Computed values

formula & symmetry & method & remark & result \\
\hline
monoclinic hafnium tetrafluoride & - & optB88-vdW//rev-vdW-DF2 & not checked against measurements; has imaginary modes & formation free energy at 200 °C including harmonic vibrational contributions, with solid Hf and F$_2$ gas at 1 bar as reference states -3.606 eV/atom; formation free energy at 300 °C including harmonic vibrational contributions, with solid Hf and F$_2$ gas at 1 bar as reference states -3.539 eV/atom; formation free energy at 400 °C including harmonic vibrational contributions, with solid Hf and F$_2$ gas at 1 bar as reference states -3.474 eV/atom \\
cubic Ni-Al compound Ni$_3$Al$_4$ & Ia$\bar{3}$d, cubic & optB88-vdW//rev-vdW-DF2 & not checked against measurements & harmonic-level free energy change on formation from the elements at 200 °C -0.628 eV/atom; harmonic-level free energy change on formation from the elements at 300 °C -0.624 eV/atom; harmonic-level free energy change on formation from the elements at 400 °C -0.621 eV/atom \\
antifluorite dirhodium phosphide & - & rev-vdW-DF2 & not checked against measurements & harmonic Gibbs free energy of formation at 200 °C from solid Rh and black phosphorus -0.709 eV/atom; harmonic Gibbs free energy of formation at 300 °C from solid Rh and black phosphorus -0.707 eV/atom; harmonic Gibbs free energy of formation at 400 °C from solid Rh and black phosphorus -0.704 eV/atom \\
orthorhombic Pd-Al compound Pd$_2$Al & Pnma, orthorhombic & r²SCAN+rVV10//rev-vdW-DF2 & not checked against measurements; counts from a falsely ferromagnetic state of an element & harmonic-level free energy change on formation from the elements at 200 °C -0.820 eV/atom; harmonic-level free energy change on formation from the elements at 300 °C -0.820 eV/atom; harmonic-level free energy change on formation from the elements at 400 °C -0.819 eV/atom \\